## one Re atom on free-standing monolayer h-BN with a 21.8° tilt boundary of pentagons and heptagons, with N-N bonds, where it lands from below
r2SCAN+rVV10 results
Bader charge on the Re atom: 0.27 e
Hirshfeld-partitioned spin magnetization on Re: 4.74 μ_B
net magnetic moment (spin): 5 μ_B
shortest Re-B distance: 2.25 Å

## Ti2AlN [P63/mmc], vacancy-assisted rhenium migration, occupying the Al lattice site, associated with a missing Al atom
r2SCAN results
net Bader charge of the Re atom in the transition state: -2.59 e
magnetic moment of Re at the transition state: 0 μ_B
transition-state relaxation volume: -2.6 Å³
minimum Re-Al distance at the transition state: 2.53 Å
minimum Re-Ti distance at the transition state: 2.54 Å

## one Re atom on free-standing monolayer 1H-WSe2 with two neighbouring empty Se columns, where it lands
r2SCAN+rVV10 results
Bader charge on the Re atom: -0.25 e
Hirshfeld-partitioned spin magnetization on Re: 0.13 μ_B
net magnetic moment (spin): 1 μ_B
shortest Re-W distance: 2.40 Å
shortest Re-Se distance: 2.62 Å